First-principles data

[WC] Pt3Rh2 (space group I4/mmm), neutral vacancy on the Pt sublattice (V_{Pt}) (next to 4 Pt and 8 Rh), 45-site supercell: density of states within about 0.4 eV of the Fermi energy = 1.538 states/eV per atom
[r2SCAN+rVV10] Pt5S3Se5Te2 (space group P3m1), Bi substituting for Se (site 5 of 5), 20% Bi: density of states within about 0.4 eV of the Fermi energy = 0.275 states/eV per atom
[PET-OMAD-S (machine-learned potential)] θ-tantalum nitride (space group P-6m2), As at the Ta position (As_{Ta}), substituted fraction x = 1/18: energy of substitution = 4.4 eV
[r2SCAN+SOC] AlMoTi2(110) surface (space group P4/mmm), 13.7 Å thick: work function = 4.6 eV
[HSE06] SnHfO4 (space group Pmmm), neutral vacancy on the Sn sublattice (V_{Sn}) (site 2 of 2), 24-site supercell: calculated widest band gap in the vicinity of the Fermi level = 1.600 eV, calculated HOMO-LUMO energy gap ΔEHL = 0.121 eV, net spin magnetic moment per cell = 4 Bohr magnetons, largest single-site spin moment (m_max) = 0.574 Bohr magnetons
[r2SCAN+D3(BJ)-ATM] BaSr2Sc2O6 (space group I4/mmm), (101) surface, 8.0 Å film: E_vac − E_CBM = 1.3 eV
[HSEsol] Sn3Au5In6Ag (space group P1), Bi at the In position (Bi_{In}) (site 1 of 6), substituted fraction x = 1/12: density of states within about 0.4 eV of the Fermi energy = 0.300 states/eV per atom
[GGA-PBEsol] Al5InSb6 (space group Pm), neutral vacancy on the Sb sublattice (V_{Sb}) (site 5 of 6), 24-atom supercell, referenced to the pure elements: defect formation energy = 3.2 eV